First-principles data

When KNa$_7$Co$_2$O$_6$ [C2/m] is calculated with r2SCAN, the maximum local spin moment is 2.510 Bohr magnetons.
When EuFe2PAs [I4mm] (-2.4% uniaxial strain along [100]) is calculated with r2SCAN+rVV10, the maximum local spin moment is 6.443 Bohr magnetons.
When SrNiC$_2$O$_6$ [R$\bar{3}$m] is calculated with r2SCAN, the maximum local spin moment is 1.730 Bohr magnetons.
When Li$_3$CrS$_4$ [P$\bar{4}$3m] is calculated with HSEsol, the maximum local spin moment is 1.280 Bohr magnetons.
When Ag4CrSnO6 [P6322] is calculated with PBE+U, the maximum local spin moment is 2.950 Bohr magnetons.
When Sr$_2$TiMnO$_6$ [Fm$\bar{3}$m] is calculated with r2SCAN, the maximum local spin moment is 2.686 Bohr magnetons.
We ran HSE06 on a two-dimensional (2D) nanosheet of cobalt(II) chloride (uniaxial Δa/a$_0$ = +4%, with a the shortest lattice vector) and found that its maximum local spin moment is 2.647 Bohr magnetons.
We ran r2SCAN on K3NiF6 [P-1] and found that its maximum local spin moment is 2.210 Bohr magnetons.
When FeCo$_3$Si$_2$O$_8$ [Imma] is calculated with PBE+U, the maximum local spin moment is 3.740 Bohr magnetons.
When manganese orthotellurate [R$\bar{3}$] is calculated with PBEsol (remark: not the ground state), the maximum local spin moment is 4.431 Bohr magnetons.
We ran r2SCAN on Li$_2$Mn$_6$HgO$_{12}$ [P$\bar{3}$] and found that its maximum local spin moment is 3.490 Bohr magnetons.
We ran LDA on Fe$_3$AlSi [Pm$\bar{3}$m] and found that its maximum local spin moment is 1.851 Bohr magnetons.
We ran r2SCAN+rVV10 on CrBr2 [C2/m] (at 3 GPa) (remark: not the ground state) and found that its maximum local spin moment is 3.551 Bohr magnetons.
We ran r2SCAN on MnGeO$_4$ [Cmmm] (same cell size and shape as MnSnO$_4$) and found that its maximum local spin moment is 2.907 Bohr magnetons.
When Gd$_3$Ir$_4$As$_4$ [I$\bar{4}$3m] is calculated with PBE+U, the maximum local spin moment is 6.990 Bohr magnetons.
We ran PBE+U on Ba$_3$ScVO$_6$ [C2/c] and found that its maximum local spin moment is 1.820 Bohr magnetons.
When Mn$_9$Ni$_3$O$_{16}$ [C2] is calculated with r2SCAN, the maximum local spin moment is 4.420 Bohr magnetons.
We ran PBE+U on CsCoNiF$_6$ [Imma] and found that its maximum local spin moment is 3.260 Bohr magnetons.
We ran HSE06 on MnNiCl$_4$ [Cmmm] (+2.25% shear deformation between [001] and [010]) and found that its maximum local spin moment is 4.528 Bohr magnetons.
When Sr$_3$ReCrO$_7$ [I4mm] is calculated with r2SCAN, the maximum local spin moment is 2.680 Bohr magnetons.
We ran PBE on CrFe3O6 [R3] (-1% biaxial strain in the (0001) plane) and found that its maximum local spin moment is 3.435 Bohr magnetons, its energy relative to the unstrained structure is 2.173 meV atom⁻¹ and its half-trace of the in-plane stress tensor (compression negative) is -3.420 GPa.
When La$_2$CrC$_4$ [Ibam] is calculated with PBE, the maximum local spin moment is 0.810 Bohr magnetons.
We ran PBEsol on a two-dimensional (2D) nanosheet of RuCrCl$_6$ and found that its maximum local spin moment is 2.808 Bohr magnetons.
When Rb$_2$Sb$_2$Ni$_2$O$_7$ [P$\bar{3}$m1] is calculated with r2SCAN, the maximum local spin moment is 1.850 Bohr magnetons.